Simulation summary

RPA@r2SCAN predicts that ordered NbMo2.5W0.5 (I4/mmm) has a mixing energy relative to NbW3 and NbMo3 in the P4/mmm structure of -2.626 meV atom⁻¹.
RPA@r2SCAN predicts that WMo2Nb (P4/mmm) has a mixing energy relative to NbW3 and NbMo3 in the P4/mmm structure of -17.37 meV atom⁻¹.
LDA gives W2MoNb (P4/mmm) (remark: doubtful: it includes the strain energy of another functional's geometry) a mixing energy relative to NbW3 and NbMo3 in the P4/mmm structure of 12.02 meV atom⁻¹.